{"compound": "tetragonal InTe (indium monotelluride)", "space_group": "I4/mcm", "system": "ε_biax = +3% in the (001) plane", "method": "DFT-PBEsol", "length of lattice vector a [Å]": 8.582, "unit cell dimension c [Å]": 6.943, "D_calc [g cm⁻³]": 6.297, "average distance from each atom to its closest neighbor [Å]": 2.990, "d_min(Te–first shell) [Å]": 2.829, "longest Te bond length in the first coordination shell [Å]": 2.829, "experiment": "unstrained InTe (I4/mcm): density 6.29 g/cm³ (298 K); unstrained InTe (TlSe type, tetragonal, I4/mcm): a = 8.437, c = 7.139 Å"}
{"compound": "orthorhombic Al2Sn", "space_group": "Immm", "system": "external pressure of 3 GPa", "method": "DFT-PBE", "length of lattice vector a [Å]": 3.042, "cell length b [Å]": 3.897, "unit cell dimension c [Å]": 10.03, "D_calc [g cm⁻³]": 4.825, "average distance from each atom to its closest neighbor [Å]": 2.882, "d_min(Sn–first shell) [Å]": 3.042}
{"compound": "hexagonal C2GeSi", "space_group": "P-6m2", "system": "[0001] axis strained uniaxially by +1%", "method": "PBE+D3(BJ)", "length of lattice vector a [Å]": 3.161, "unit cell dimension c [Å]": 6.755, "D_calc [g cm⁻³]": 3.543, "average distance from each atom to its closest neighbor [Å]": 1.825, "d_min(Si–first shell) [Å]": 1.825, "longest Si bond length in the first coordination shell [Å]": 1.825}
{"compound": "cubic caesium germanium bromide", "method": "DFT-r2SCAN", "length of lattice vector a [Å]": 5.556, "D_calc [g cm⁻³]": 4.311, "average distance from each atom to its closest neighbor [Å]": 3.008}